Within r2SCAN meta-GGA, C on S's site next to a vacancy of S in 2H-WS2 (space group P63/mmc) (2H polytype, at the measured lattice, charge -1, Cs but nearly C3v symmetry, local vibrational mode: the highest of 3) is found to have a harmonic wavenumber of 776 cm^-1 and an ω_harm (¹²C → ¹³C at the defect's C) of 747 cm^-1.
The band of the O-C stretch of CH3 bonded to O (one mode per cell) at the reacting site before the step OMe* + H* → MeOH (earlier: MeOH dissociates at a bond to H) on bare molybdenum (110) substrate (cell area 1.1 nm²) was studied in r²SCAN+rVV10 (remark: such values missed their lab check in r2SCAN+rVV10), where its harmonic wavenumber equals 1010 cm^-1 and its ω_harm (D in place of H) equals 996 cm^-1.
The band of the C-C stretch of CH3 bonded to C (mixed with the N-C stretch of CH3 bonded to N; the higher in wavenumber of 2 such; 2 modes per cell) at the reacting site before the step O-H* + (O)2Hf(NEtMe)2* → (O)3Hf(NEtMe)* + HNEtMe (earlier: Hf(NEtMe)4 binds at O-H and loses NEtMe as HNEtMe, then the grafted group loses NEtMe as HNEtMe to another O-H) on amorphous SiO2 with a surface OH density of 4.1 nm⁻² (cell area 1.5 nm²) was studied in DFT (PBEsol) (remark: such values missed their lab check in r2SCAN+rVV10; one small patch, and a learned potential made the glass), where its ω_harm (intensity-weighted mean) equals 1048 cm^-1.
Sulfur replacing nitrogen paired with zinc replacing gallium in wurtzite GaN (space group P63mc, hexagonal) (charge 0, Cs symmetry, local vibrational mode: the highest of 3, mainly a stretch of Ga-S, in a phonon gap) was studied in RPBE at r²SCAN's lattice (remark: its lab check passed, but had no case like this), where its harmonic wavenumber equals 410 cm^-1.